Sc2C (space group Fd-3m), on the lattice of Hf2C by MS-PBEl -> DOS near E_F (about ±0.4 eV) 0.558 states/eV per atom
TiVW2 (space group P4/mmm) by optB88-vdW -> DOS near E_F (about ±0.2 eV) 1.259 states/eV per atom, average Fermi velocity 4.296 10⁵ m/s
ordered SiS0.5Se1.5 (space group Cm) by r2SCAN+D3(BJ) -> average distance between Se and its 2 nearest neighbours 2.277 Å
YInCO (space group R-3m) by DFT-r2SCAN -> formation energy from the elements -1.4 eV/atom
Sc6SiGe2Se3 (space group C2/m) by LAK -> DOS near E_F (about ±0.4 eV) 0.202 states/eV per atom
Ga3AlP2Sb2 (space group Cmm2), +4.5% uniaxial strain along [001] by DFT-HSE06 -> theoretical band-gap energy 0.8 eV
Ag2ScGaSSe3 (space group P1) by DFT-r2SCAN -> CBM effective mass 0.86 m₀
Li5InO4 (space group P2/m) by DFT-PBEsol -> Voigt–Reuss–Hill shear modulus 59.66 GPa, E_Hill 149.5 GPa, ν_H 0.253, longitudinal sound velocity v_l (polycrystalline) 6.827 km s⁻¹, shear sound speed (polycrystalline) 3.926 km s⁻¹